r2SCAN meta-GGA run on Si at the Σ7 (321)[-111] symmetric tilt grain boundary in bcc W, substituting for W, 1.06 solute atoms per nm² finished: nearest-neighbor Si-W distance (shortest) = 2.52 Å, Bader-analysis charge state of the silicon solute (negative = electrons gained) = -0.49 e, dilation normal to the GB plane relative to the clean GB = -0.05 Å